Calculated properties

Within hybrid DFT (HSE06), tetragonal RbHf2N3 (I4/mmm, #139) is found to have a calculated band gap of 2.42 eV.
Within PBEsol+U, perovskite KCuF3 (I4/mcm, #140) is found to have a static dielectric constant of 8.6.